{"compound": "m-zirconium dioxide", "system": "at a pressure of 12 GPa", "method": "DFT-PBE", "hole mass (harmonic mean over directions) [m_e]": 2.090}
{"compound": "lanthanum oxyselenide", "space_group": "P3̄m1", "system": "under uniaxial strain of +0.75% in the [0001] direction", "method": "DFT (LDA)", "hole mass (harmonic mean over directions) [m_e]": 0.836}
{"compound": "cubic antiperovskite Ca₃NSb", "system": "uniaxial strain ∥ [001]: +1.6%, transverse dimensions constant", "method": "DFT-PBEsol", "hole mass (harmonic mean over directions) [m_e]": 0.148, "energy relative to the unstrained cell [meV/atom]": 2.264, "uniaxial stress, positive in tension [GPa]": 2.007}
{"compound": "silver bismuth sulfide", "space_group": "R3̄m", "method": "DFT (LDA)", "remark": "doubtful: the gap is so narrow that the bands may be inverted", "hole mass (harmonic mean over directions) [m_e]": 0.232}
{"compound": "cubic aluminum antimonide", "system": "under +5.4% shear between [001] and [110]", "method": "DFT-PBE", "hole mass (harmonic mean over directions) [m_e]": 0.166, "energy relative to the unstrained cell [meV/atom]": 10.02, "shear stress [GPa]": 1.965, "experimental value": "unstrained AlSb (F-43m): hole mass 0.4 m_e (mean value)"}
{"compound": "wurtzite cadmium sulphide", "space_group": "P6₃mc", "method": "PBE+D3", "hole mass (harmonic mean over directions) [m_e]": 0.350, "experimental value": "hole mass 0.8 m_e (wurtzite)"}
{"compound": "GaAl₂N₃", "space_group": "I4/mmm", "system": "under uniaxial strain of +1% in the [100] direction", "method": "DFT-PBEsol", "hole mass (harmonic mean over directions) [m_e]": 0.717, "energy relative to the unstrained cell [meV/atom]": 1.201, "uniaxial stress, positive in tension [GPa]": 4.708}
{"compound": "K2Te", "space_group": "Fm-3m", "system": "-1% biaxial strain in the (001) plane", "method": "DFT-PBEsol", "remark": "doubtful", "hole mass (harmonic mean over directions) [m_e]": 5.875}
{"compound": "lithium phosphide", "space_group": "Fm3̄m", "method": "DFT-PBE", "hole mass (harmonic mean over directions) [m_e]": 0.415}
{"compound": "AlBP₂", "space_group": "P3m1", "system": "-0.5% (112̄0) biaxial strain", "method": "DFT (r2SCAN)", "hole mass (harmonic mean over directions) [m_e]": 0.414}
{"compound": "rock-salt PbSe", "space_group": "Fm-3m", "system": "+2.25% biaxial strain in the (001) plane", "method": "DFT-PBEsol", "remark": "doubtful: the gap is so narrow that the bands may be inverted", "hole mass (harmonic mean over directions) [m_e]": 0.112, "experimental value": "unstrained PbSe (Fm-3m): hole mass 0.34 m_e (weighted average)"}
{"compound": "3C-silicon carbide", "space_group": "F4̄3m", "method": "RPBE", "hole mass (harmonic mean over directions) [m_e]": 0.487, "experimental value": "hole mass 0.45 m_e (3C)"}
{"compound": "frankdicksonite (barium fluoride)", "method": "DFT-PBEsol", "remark": "doubtful", "hole mass (harmonic mean over directions) [m_e]": 3.430}
{"compound": "3C-gallium phosphide", "method": "PBE+D3", "remark": "doubtful", "hole mass (harmonic mean over directions) [m_e]": 0.206, "experimental value": "hole mass 0.62 m_e (zincblende)"}
{"compound": "Si₂As₂O", "space_group": "Cmc2₁", "method": "PBE+D3", "hole mass (harmonic mean over directions) [m_e]": 0.624}
{"compound": "cubic BAs", "space_group": "F-43m", "system": "+1.5% uniaxial strain along [111]", "method": "SCAN", "hole mass (harmonic mean over directions) [m_e]": 0.230, "energy relative to the unstrained cell [meV/atom]": 3.192, "uniaxial stress, positive in tension [GPa]": 5.047}